{"formula": "KAlO2", "sg": "Pbca", "case": "-1.6% biaxial strain in the (001) plane", "xc": "LDA", "elastic strain energy [meV/atom]": 2.283, "mean in-plane normal stress in the tension-positive convention [GPa]": -1.758}